DFT results

- interstitial O in amorphous In-Ga-O with an In/Ga atomic ratio of 1/1, charge 0, as a peroxide ion, with O bonded to In at 2.24 Å, In at 2.39 Å, In at 2.63 Å, and O bonded to In at 2.13 Å, In at 2.17 Å, Ga at 2.34 Å: r²SCAN (remark: a learned potential made the glass) O–O bond length 1.465 Å, highest harmonic LVM wavenumber of the defect in a rigid host 905 cm⁻¹, mean Bader atomic charge Q_B of the specified O atoms -0.72 e
- wurtzite beryllium oxide [P6₃mc], nitrogen interstitial defect (Nᵢ): HSE (remark: this charge state isn't settled) shortest N–O separation, defect charge +2 1.13 Å, shortest N–O separation, defect charge +1 1.22 Å, shortest N–O separation, defect charge 0 1.31 Å, shortest N–O separation, defect charge -1 1.38 Å, shortest N–Be separation, defect charge -3 1.65 Å
- amorphous In-Zn oxide (In:Zn = 1:1), O atom (neighbours Zn at 1.91 Å (which has 4 O), Zn at 1.97 Å (3 O), In at 2.18 Å (5 O), In at 2.48 Å (6 O); 3.02 Å from the defect) at interstitial H (charge -1; as H on metal; nearest metals Zn at 1.6 Å, Zn at 1.8 Å, In at 2.6 Å, In at 2.8 Å and Zn at 3.2 Å): r2SCAN ΔSCF (remark: not checked against measurements; a learned potential made the glass; usually not the lowest form at this charge; includes a lasting rearrangement of the glass; without the cell's charged background, about 0.2 eV higher per unit of positive charge) O 1s core-level binding energy shift relative to the O average in the defect-free film 0.16 eV
- As-substituted 2H-WSe₂ (P63/mmc, 2.08% of Se replaced, N_As = 6.7×10²⁰ cm⁻³), bulk layered compound, periodic impurities in the neutral charge state, lattice vectors from r2SCAN+rVV10 before doping, SOC off: LAK on r2SCAN+rVV10 geometries (remark: the same calculation in HSE06 missed its lab check; the sampled k-points may miss some valleys) optical m* for p-type carriers 0.858 m_0, unscreened plasma frequency 1.04 eV
- Si-terminated fluorite CoSi2(111) / B20 CoSi(001) junction, sequence from the lowest layer up, 5:3 near-coincidence of surface cells, strains within 2.5%, 7° rotation between one crystal's close-packed rows and the next's: LDA + Landauer transport (remark: the same calculation in r2SCAN missed its lab check on sharp joins of pure metals; an idealized interface; sensitive to the cell, as the crystal has few channels; its magnetic state is unsure) area-normalized resistance 22.6 fΩ m², average reflection probability for electrons incident from the lower CoSi₂ 95.9 %, average reflection probability of electrons arriving from the overlying CoSi 60.2 %, ballistic Landauer conductance per unit area 0.03455 ×10¹⁵ S/m²
- gas-phase reaction Mg(acac)2(NMe3) → Mg(acac)2 + NMe3, acac: acetylacetonato: PBE0-D3(BJ) (remark: not checked against measurements) bond dissociation enthalpy at 298 K 61.2 kJ/mol, ΔS_rxn at 298 K and 1 bar 156 J/(mol K)
- Cl-passivated Ge(001)-(2×1), reaction SiH4(g) + Cl* → H* + SiH3Cl(g) (exchange with a surface group; the two bonds swap partners) at a surface Sn atom next to Ge, A = 2.56 nm² per surface cell: ωB97M-V//r2SCAN+rVV10 with a CCSD(T) cluster correction (remark: not checked against measurements) E_a from the adsorbed state 1.49 eV, apparent barrier referenced to separated reactants 1.27 eV, reverse barrier from the adsorbed products 1.62 eV, overall energy barrier including desorption (largest rise from any state to a later one) 1.49 eV
- cubic boron arsenide, boron vacancy defect (Vac_B), spin-polarized, total moment 1 μB at charge state -2 and 0 μB at charge state -3: HISS + one-dimensional multiphonon theory with HSE06 coupling (remark: such values missed their lab check badly, and real capture can be far faster) direct NMP electron capture cross section, 300 K, charge state -2 1.4e-20 cm²